Task: estimate the ωB97X-D3(BJ) result for the gas-phase oxidative addition Ru(C2H5)Cp(CO) + Si2H6 → Ru(C2H5)(SiH3)2Cp(CO) (remark: the bond is only partly broken in the product).
Answer: entropy of reaction at 298 K and 1 bar -182.8 J/(mol K) and ΔZPE of reaction 17.8 kJ/mol

Task: estimate the r²SCAN+rVV10 result for CF adsorbed on bare Cu(111) (coverage 1.14 per nm², intact).
Answer: net charge of the adsorbed species by Bader partitioning -0.50 e, change in surface work function due to the adsorbate 0.07 eV and adsorbate magnetic moment, Hirshfeld spin analysis, magnitude 0.00 μ_B

Q: What does r²SCAN+rVV10 give for a Si atom (in C3H9Si; bonded to 3 C, and to 3 W of the surface) of reacted SiHMe3 (split into C3H9Si (on W) and H (on W)) on clean (110) surface of tungsten (0.88 nm⁻² coverage) (remark: other products may be lower)?
A: The d_min(Si–C) is 1.89 Å, the longest Si–C bond length is 1.92 Å, the closest Si–W contact distance to the surface is 2.62 Å, the longest Si–W bond length to the surface is 2.77 Å and the height along the surface normal, measured from the adsorbate-free slab's topmost heavy atom is 2.2 Å.

Q: What does r²SCAN+rVV10 give for P21/c ZrO2 with 6.25% of the cations replaced by La and 6.25% by Nb (Zr28La2Nb2O64 SQS supercell, one configuration, matched to the polar phase's (001) plane at +2% biaxial strain, own lowest-energy orientation)?
A: The effective coordination number (ECN) of La is 6.7, the mean bond distance of La to its bonded neighbours is 2.359 Å, the effective coordination number (ECN) of Zr is 6.6, the mean bond distance of Zr to its bonded neighbours is 2.141 Å, the effective coordination number (ECN) of Nb is 6.0 and the mean bond distance of Nb to its bonded neighbours is 2.028 Å.

Task: estimate the PBEsol on HSE06 geometries result for an O vacancy with added H (charge +1; 0.4 Å into the amorphous SiO2 from the interface; nearest its centre are H at 0.0 Å, Si at 1.5 Å and Zn at 1.9 Å) in a stack of amorphous SiO2 on amorphous InGaZnO4 (remark: atoms' shifts narrowly missed their lab check; one small model of the interface).
Answer: initial-state O 1s core-electron binding energy shift (ΔCEBE) induced by the defect on one atom lying 2.8 Å from its centre, the higher in value of 2 classes at that radius 0.67 eV, defect-induced initial-state ΔE_B(In 3d) for one atom at a distance of 2.9 Å from the defect center 0.61 eV, defect-induced initial-state ΔE_B(O 1s) for one atom at a distance of 2.9 Å from the defect center 0.67 eV, defect-induced initial-state ΔE_B(Ga 2p) for one atom at a distance of 2.9 Å from the defect center 0.45 eV, defect-induced initial-state ΔE_B(Si 2p) for one atom at a distance of 3.1 Å from the defect center 0.37 eV and defect-induced initial-state ΔE_B(O 1s) for one atom at a distance of 3.2 Å from the defect center 0.59 eV

Q: What does ωB97M-V/SMD//B3LYP-D4 give for the second transition state in the aqueous cleavage of the Si-O bond of Si(OSi(OH)3)2F-OSi(OH)3 (a cluster model of SiO2) by OH⁻ (3 further explicit waters, etchant at 1 mol/L, associative path; at this point: Si-O breaks)?
A: The Wiberg index of the scissile Si–O bond to the leaving group is 0.23, the IAO atomic charge at the Si centre is 1.95 e and the leaving-oxygen IAO charge is -1.02 e.

Q: What does ωB97M-V//r²SCAN+rVV10 give for the reaction HCOOH → O2CH* + H* (by O-H scission, opening one of the surface's Si-O bonds) on methylated amorphous SiO2 (a model of SiOCH), with 2.8 Si-CH3 and 1.4 OH per nm² (1.45 nm² cell) (remark: not checked against measurements; one patch of a glass that a learned potential made; the slab may have a lower form)?
A: The reaction energy before product desorption, relative to the separated reactants is 0.28 eV.

Q: What does r²SCAN+rVV10 give for a SrIrO3/t-BaTiO3 (P4mm)/SrIrO3 (001) junction with SrO-terminated electrodes at zero bias (short circuit) (17 cation planes thick, ending in TiO2, cubic perovskite SrIrO3 strained to fit the film, abrupt single-domain model, planes counted from the interface that the polarization points away from) (remark: not checked against measurements)?
A: The average atoms-in-molecules (AIM) charge per cation in cation layer 7 is 2.30 e, the average atoms-in-molecules (AIM) charge per cation in cation layer 8 is 1.56 e, the average atoms-in-molecules (AIM) charge per cation in cation layer 9 is 2.30 e, the average atoms-in-molecules (AIM) charge per cation in cation layer 10 is 1.56 e, the average atoms-in-molecules (AIM) charge per cation in cation layer 11 is 2.30 e and the average atoms-in-molecules (AIM) charge per cation in cation layer 12 is 1.56 e.